Within isotropic Eliashberg theory in PBEsol, As1 S1 Sc1 [#156] is found to have a superconducting temperature by isotropic Eliashberg theory of 0.8 K.

Bi1 In2 Te1 [#123] was studied in DFT (PBEsol), where its energy of formation equals -0.1 eV/atom.

Within r2SCAN meta-GGA, Ga1 Rh1 V6 [#200] is found to have a net moment of 0.0 μB/atom.

Ag2CdSnS4 [Pc] was studied in r2SCAN meta-GGA, where its energy of formation equals -0.5 eV/atom. In experiments on Ag2CdSnS4 (phase not stated), the formation enthalpy is -383.3 kJ/mol (298 K).

F2 Mo1 O1 [#63] was studied in r2SCAN+U+rVV10, where its volume equals 13 Å³/atom.

Within HSE06 hybrid DFT, Al2 As3 In1 Se1 Zn1 [#6] is found to have a volume of 24 Å³/atom.

Lu2Ge2O7 [C2/m] was studied in r2SCANh, of the electrons alone, at long wavelengths, where its birefringence equals 0.038 and its refractive index equals 1.791.

Cu1 O4 Pd3 [#53] (temperature: 300) was studied in HSE06 hybrid DFT, where its share of the heat-carrying phonons' scattering that is by four-phonon collisions at 300 K by the Boltzmann equation in HSE06 equals 7.0 %, its free path beyond which half of the heat is carried at 300 K by the Boltzmann equation in HSE06 equals 201.8 nm and its rise in the lattice thermal conductivity in HSE06 at 300 K with one isotope of each element equals 9.3 %.

Al1 F5 H1 O1 Rb2 [#3] was studied in HSE06 hybrid DFT, where its calculated least direct gap equals 7.22 eV.

N4 Nb1 Zr3 [#221] was studied in DFT (PBEsol), where its phonon-limited resistivity at 300 K equals 20 μΩ cm.

Ca2 Pb1 Sr1 Te4 [#123] was studied in r2SCAN+rVV10, where its bulk modulus equals 41 GPa.

Within r2SCAN+rVV10, Lu2PoS2 [Immm] is found to have a density of 7.24 g/cm³, an energy above competing phases of 21 meV/atom and a cohesive energy of 5.49 eV/atom.